DFT results

Compound & Space group & Functional & Result \\
\hline
C4H10ClNO3 & P2_1, No. 4 & r2SCAN+rVV10 shifted to the HSE06 gap & lowest photon energy with direct absorption coefficient α_dir ≥ 1 μm⁻¹ 6.94 eV; computed optical absorption onset relative to Eg 0.13 eV; lowest photon energy with direct absorption coefficient α_dir ≥ 10 μm⁻¹ 7.29 eV; linear absorption coefficient (direct transitions, 589 nm) 0.00 per μm; limiting efficiency of a 0.5-micrometre-thick solar cell based on the direct absorption spectrum 0.0 % \\
NdIrGe & Pnma, No. 62 & DFT-r2SCAN & real permittivity ε′ at 633 nm 0.11; imaginary dielectric function ε2(633 nm) 14 \\